formula & space group & theory & ρ$_{calc}$ [g/cc] & energy relative to the most stable decomposition products [meV atom⁻¹] \\
\hline
FePdSbO5 & P-1 & r2SCAN+U+rVV10 & 6.69 & 60 \\